Compound, Case, Functional, Remark, Initial-state ΔBE(Zn 1s) vs. the Zn mean in the defect-free film [eV], Initial-state Zn 1s core-level binding energy shift relative to the same atom in the defect-free structure [eV]
amorphous In-Zn oxide (In:Zn = 1:5), "Zn atom (bonded to 4 O; 3.33 Å from the defect) at an O vacancy (charge 0; the missing O was bonded to 4 Zn; nearest metals Zn at 1.7 Å, Zn at 1.8 Å, Zn at 1.9 Å, Zn at 2.1 Å and Zn at 3.2 Å)", r²SCAN, not checked against measurements; a learned potential made the glass; it may ionize in a larger cell; with the core hole its sign may differ, 0.53, 0.04
"gallium zinc oxide (amorphous, 1 Ga per 5 Zn)", "Zn atom (bonded to 4 O; 3.28 Å from the defect) at interstitial H (charge +1; as a hydroxyl; nearest metals Zn at 2.3 Å, Zn at 2.5 Å, Zn at 2.5 Å, Zn at 2.6 Å and Zn at 2.7 Å)", r²SCAN, "not checked against measurements; a learned potential made the glass; without the cell's charged background, about 0.2 eV higher per unit of positive charge; with the core hole its sign may differ", 0.22, 0.10
"indium zinc oxide (amorphous, 1 In per 2 Zn)", "Zn atom (bonded to 4 O; 3.81 Å from the defect) at an O vacancy (charge +2; the missing O was bonded to 2 In and 2 Zn; nearest metals Zn at 2.3 Å, Zn at 2.3 Å, In at 2.7 Å, In at 3.0 Å and Zn at 3.0 Å)", r²SCAN, "not checked against measurements; a learned potential made the glass; without the cell's charged background, about 0.2 eV higher per unit of positive charge; with the core hole its sign may differ", -0.14, -0.05